Calculated properties

Calculations on Ba2Pd6InAl in C2/m, monoclinic with r²SCAN yield an EFG Vzz (Ba) of 1.68 ×10²¹ V/m², an EFG asymmetry parameter η at the Ba site of 0.19, a Ba quadrupolar coupling magnitude of 9.56 MHz, a highest NQR transition frequency for Ba of 4.81 MHz, an EFG Vzz (In) of -23.2 ×10²¹ V/m² and an EFG asymmetry parameter η at the In site of 0.18.
With r²SCAN, we obtain for YPd4Ga8 in I4/mmm an EFG Vzz (Y) of 3.65 ×10²¹ V/m², an EFG asymmetry parameter η at the Y site of 0.00, an EFG Vzz (Pd) of -3.95 ×10²¹ V/m², an EFG asymmetry parameter η at the Pd site of 0.10, a Pd quadrupolar coupling magnitude of 63.1 MHz and a highest NQR transition frequency for Pd of 18.9 MHz.
Calculations on CaAg2 in Cmcm, orthorhombic with r²SCAN yield an EFG Vzz (Ca) of -0.97 ×10²¹ V/m², an EFG asymmetry parameter η at the Ca site of 0.26, a Ca quadrupolar coupling magnitude of 0.959 MHz and a highest NQR transition frequency for Ca of 0.204 MHz.
Calculations on Sc2V4Fe3C3 in C2/c, monoclinic with r²SCAN yield an EFG Vzz (Sc) of -1.04 ×10²¹ V/m², an EFG asymmetry parameter η at the Sc site of 0.62, a Sc quadrupolar coupling magnitude of 5.54 MHz and a highest NQR transition frequency for Sc of 1.14 MHz.
With r²SCAN, we obtain for Ba3SrF8 in I4/mmm an EFG Vzz (Sr) of 0.019 ×10²¹ V/m², an EFG asymmetry parameter η at the Sr site of 0.00, a Sr quadrupolar coupling magnitude of 0.143 MHz, a highest NQR transition frequency for Sr of 0.024 MHz, an EFG Vzz (F) of 0.64 ×10²¹ V/m² and an EFG asymmetry parameter η at the F site of 0.29.
Calculations on BaTl4 in C2/m, monoclinic with r²SCAN yield an EFG Vzz (Ba) of 1.19 ×10²¹ V/m², an EFG asymmetry parameter η at the Ba site of 0.91, a Ba quadrupolar coupling magnitude of 6.81 MHz and a highest NQR transition frequency for Ba of 3.84 MHz.
Calculations on ZrCoAs in Pnma, orthorhombic with r²SCAN yield an EFG Vzz (Zr) of -4.09 ×10²¹ V/m², an EFG asymmetry parameter η at the Zr site of 0.33, a Zr quadrupolar coupling magnitude of 17.4 MHz, a highest NQR transition frequency for Zr of 5.12 MHz, an EFG Vzz (Co) of 1.65 ×10²¹ V/m² and an EFG asymmetry parameter η at the Co site of 0.28.
Calculations on Fe10OF19 in Amm2, orthorhombic with r2SCAN+U yield an EFG Vzz (O) of -4.78 ×10²¹ V/m², an EFG asymmetry parameter η at the O site of 0.39, an O quadrupolar coupling magnitude of 2.96 MHz and a highest NQR transition frequency for O of 0.863 MHz.
Calculations on ordered Hf0.25Ti0.75Mn2 in P3m1, trigonal with r²SCAN yield an EFG Vzz (Hf) of -5.55 ×10²¹ V/m², an EFG asymmetry parameter η at the Hf site of 0.13, a Hf quadrupolar coupling magnitude of 452 MHz and a highest NQR transition frequency for Hf of 96.7 MHz.
Calculations on CsNaWBr6 in P-31c, trigonal with r2SCAN+U+rVV10 yield an EFG Vzz (Cs) of -5.75 ×10²¹ V/m², an EFG asymmetry parameter η at the Cs site of 0.00, a Cs quadrupolar coupling magnitude of 0.477 MHz, a highest NQR transition frequency for Cs of 0.102 MHz, an EFG Vzz (Na) of 0.25 ×10²¹ V/m² and an EFG asymmetry parameter η at the Na site of 0.00.
Calculations on As2Te5 in C2/m, monoclinic with r2SCAN+rVV10 yield an EFG Vzz (As) of -8.96 ×10²¹ V/m², an EFG asymmetry parameter η at the As site of 0.38, an As quadrupolar coupling magnitude of 67.4 MHz and a highest NQR transition frequency for As of 34.5 MHz.
With r2SCAN+rVV10, we obtain for Rb2CdSbH in P21/m, monoclinic an EFG Vzz (Cd) of 27.1 ×10²¹ V/m², an EFG asymmetry parameter η at the Cd site of 0.01, an EFG Vzz (Sb) of 14.2 ×10²¹ V/m², an EFG asymmetry parameter η at the Sb site of 0.79, a Sb quadrupolar coupling magnitude of 187 MHz and a highest NQR transition frequency for Sb of 51.1 MHz.
Calculations on LaPO4 in I41/amd with r²SCAN yield an EFG Vzz (O) of 8.76 ×10²¹ V/m², an EFG asymmetry parameter η at the O site of 0.08, an O quadrupolar coupling magnitude of 5.42 MHz and a highest NQR transition frequency for O of 1.62 MHz.
With r²SCAN, we obtain for SrSiN2 in I-42d, tetragonal an EFG Vzz (N) of 2.42 ×10²¹ V/m², an EFG asymmetry parameter η at the N site of 0.81, a N quadrupolar coupling magnitude of 1.20 MHz and a highest NQR transition frequency for N of 1.14 MHz.
With r²SCAN, we obtain for V12RhSn3 in Pmmm an EFG Vzz (Rh) of -0.61 ×10²¹ V/m² and an EFG asymmetry parameter η at the Rh site of 0.77.
With r²SCAN, we obtain for Nb3FeB7 in Cmcm an EFG Vzz (Fe) of -1.75 ×10²¹ V/m² and an EFG asymmetry parameter η at the Fe site of 0.46.